With TM, we obtain for TiGe (space group P63/mmc) a computed bandgap of 0.00 eV.
Calculations on tetragonal InSc2Mg (space group P4/mmm) with hybrid DFT (HSE06) yield a computed bandgap of 0.00 eV.
Calculations on zinc aluminate spinel (under uniaxial strain of -1.5% in the [110] direction) with TPSSh yield a computed bandgap of 5.19 eV.
Calculations on NbWMoFe (space group Imm2) with hybrid DFT (HSE06) yield a computed bandgap of 0.00 eV.
With SCAN+rVV10, we obtain for LiCa4P3N6 (space group Im-3m) a computed bandgap of 0.00 eV.
With HSE06+D3(BJ), we obtain for rhombohedral BSF (space group R3m) (lattice fixed to that of BSeF) a computed bandgap of 4.96 eV.
Calculations on tetragonal Co2RuScC (space group P4/mmm) with DFT (r2SCAN) yield a computed bandgap of 0.00 eV.
With HSE12s, we obtain for tetragonal Sn2Ru2LaCa (space group P4mm) ((001)-plane biaxial strain: +1.5%) a computed bandgap of 0.00 eV.
Calculations on Mg6CuAg (space group I4/mmm) with hybrid DFT (HSE06) yield a computed bandgap of 0.00 eV.
Calculations on triclinic GaPSSe3 (space group P1) (lattice fixed to that of AlPSSe3) with SCAN yield a computed bandgap of 2.02 eV.
Calculations on orthorhombic Ba4SSe3 (space group Cmmm) with PBEsol+D3(BJ) yield a computed bandgap of 1.87 eV.
With r2SCAN+D3(BJ), we obtain for monoclinic SnTeSe4 (space group C2/m) a computed bandgap of 0.38 eV.